ωB97M-V//r²SCAN+rVV10 gives an inhibitor layer of butylsilane (bound by SiH3(nBu) + H* → SiC4H11* + H2) on amorphous HfO2 with 6.7 OH per nm² (1.19 nm² cell) (remark: r2SCAN+rVV10 missed its lab check on layers' densities and losses; one patch of a glass that a learned potential made; this layer may not form) a saturation coverage (until sites run out or further molecules gain over 0.6 eV less than the first) of 4.2 molecules per nm².

optB88-vdW//r²SCAN+rVV10 predicts that an inhibitor layer of dichlorodimethylsilane (bound by SiMe2Cl2 → SiC2H6Cl* + Cl*) on clean Cu(111) surface (1.48 nm² cell) (remark: r2SCAN+rVV10 missed its lab check on layers' densities and losses; this layer may not form) has a saturation coverage (until sites run out or further molecules gain over 0.5 eV less than the first) of 2.0 molecules per nm².